compound	space group	case	method	remark	result	experiment
KLiS4	C2/c	-	r2SCAN	-	formation energy -0.7 eV/atom	-
Ga16Co7Zr	I4/mmm, no. 139	-	r2SCAN	-	shear modulus 52 GPa; Young's modulus 135 GPa	-
Cu3YSr2O6	P4/mmm, no. 123	-	r2SCAN	-	formation energy -2.1 eV/atom	-
Ni3LuB2	Cmmm, no. 65	(021) slab, spin polarization neglected	r2SCAN	-	surface energy 2.0 J/m2	-
Rb2YPd5As2	Cmcm	-	r2SCAN	-	magnetic moment 0.0 μB/atom	-
Pt2NiTe3	C2/m, no. 12	-	r2SCAN	-	density 10.17 g/cm³; cohesive energy 4.09 eV/atom; states at Fermi level 0.455 per eV per atom	-
Ge3Te4	R-3m, no. 166	-	r2SCAN+rVV10	-	formation energy 0.0 eV/atom	-
Bi4Nb10TcTeO36	P-1	-	r2SCAN	-	volume 13 Å³/atom	-
SnCs2Se3	C2/m, no. 12	(11-1) slab	r2SCAN+rVV10	-	surface energy 0.2 J/m2	-
FeGaSiO5	Pnma	-	HSE06	-	computed band gap 4.0 eV	-
Zn2MgCs2Te4	Ibam, no. 72	-	HSE06	-	computed least direct gap 3.03 eV; computed band gap with spin-orbit coupling 2.74 eV	-
Fe10BeSi6	P-31m	-	r2SCAN	-	magnetic moment 1.0 μB/atom	-
AlRe4V3	I4/mmm, no. 139	-	r2SCAN	-	shear modulus 134 GPa; Young's modulus 348 GPa	-
Ti4KGeO2Te2	P4mm, no. 99	(001) slab	r2SCAN	on the K side of (001), next to Ge and K	barrier to splitting gaseous H2 in r2SCAN 0.55 eV; transition-state energy for splitting H2 in r2SCAN 0.55 eV	-
Ti11NiO24	Immm, no. 71	-	r2SCAN+U, of the electrons alone, at long wavelengths	-	refractive index 2.742; birefringence 0.227	-
Hf14Li7N18	C2/m, no. 12	compare: mixture	PBEsol	-	band gap in PBEsol 0.00 eV	-
3R-TaS2	-	-	r2SCAN+rVV10	the magnetic order is undecided	largest atomic moment 0.31 μB; magnetisation 0.13 T; size of the spin polarisation at Fermi level 55 %; lead of parallel spins over the best other order 0.0 meV per magnetic atom	-
TaMg2N3	Fddd, no. 70	-	r2SCAN	-	shear modulus 151 GPa; Young's modulus 363 GPa	-
KC4Bi2Se	P2/m	-	r2SCAN+rVV10	-	density 5.70 g/cm³; energy above competing phases 49 meV/atom; cohesive energy 5.22 eV/atom; states at Fermi level 0.07 per eV per atom	-
Sc4YBaTe8	P2/m, no. 10	-	r2SCAN	-	surface energy of the lowest termination of the easiest face 0.32 J/m²; work function of the lowest termination of the easiest face 4.35 eV	-
Pd4V5Nb2Li3	Pmma, no. 51	-	r2SCAN	-	volume 14 Å³/atom	-
BiIn2Sb	I-42d, no. 122	-	r2SCAN+rVV10	-	shear modulus 19 GPa; Young's modulus 51 GPa	-
Bi2O3	C2, no. 5	-	HSE06	-	formation energy -1.1 eV/atom	Bi2O3 (P21/c): formation enthalpy -573.9 kJ/mol, or -1.19 eV/atom
Li31MnO8SeCl15	P4mm	-	r2SCAN	the magnetic order is undecided	magnetic moment 0.1 μB/atom	-
pyrochlore Y2Ge2O7	Fd-3m	ion: H, by: interstitial, directions: 3	a search for hops corrected in HSE06 (with a learned potential, which alone relaxed some or all structures)	-	migration barrier for interstitial H in all three directions, by HSE06 0.74 eV	-
MgLaNaTeO6	P21, no. 4	(10-1) slab	r2SCAN	-	surface energy 1.2 J/m2	-
SbAs3O9	P21/c, no. 14	(100) slab	r2SCAN	-	surface energy 0.3 J/m2	-
Mg2SeS	P-6m2	Li on Mg's site	r2SCAN, against HSE06's band edges	-	dopant acceptor level above the valence-band top 0.20 eV; defect's deepest level, from the nearer band edge 0.20 eV	-
NiBO3	Cmcm, no. 63	-	r2SCAN	-	formation energy -1.7 eV/atom	-
IrTi2	I4/mmm, no. 139	(103) slab	r2SCAN	-	surface energy 2.3 J/m2	-
RbSiF5	P-3m1, no. 164	-	r2SCAN+rVV10	-	bulk modulus 13 GPa	-
RuSrO3	R-3, no. 148	-	r2SCAN	the magnetic order is undecided	largest atomic moment 1.05 μB; magnetisation 0.00 T	RuSrO3 (Pnma): saturation magnetisation 0.2 T; RuSrO3 (perovskite, Pnma): ordered moment 1.4 μB (for Ru, neutron diffraction)